DFT results

According to rev-vdW-DF2//r2SCAN+rVV10, the etch step (*O)2Si(CH3)2 + H2O(g) → (*O)2Si(CH3)(OH) + CH4(g) (H2O replacing CH3) on amorphous SiO2 with 4.1 Si-CH3 per nm² (at the Si that starts bonded to O at 1.64, O at 1.65, C at 1.84 and C at 1.85 Å, whose 1.85 Å bond breaks, 1.45 nm² cell) (remark: not checked against measurements; one patch of a glass that a learned potential made; one site of one small amorphous model) has a reactant adsorption energy (negative if bound) of -0.33 eV and a reaction energy ΔE at the most favourable site found (isolated reactants to isolated products) of -1.80 eV.
According to rev-vdW-DF2, solid Ru(C4H6)(CO)3 (C4H6 has SMILES C=CC=C) (molecular crystal, space group Pnma, 4 formula units per primitive cell, hypothetical packing copied from the Fe analogue) has a volumetric mass density of 1.978 g/cm3, a length of the shortest crystallographic axis of 6.377 Å, a length of the second-longest crystallographic axis of 11.009 Å and a longest unit-cell edge of 11.443 Å.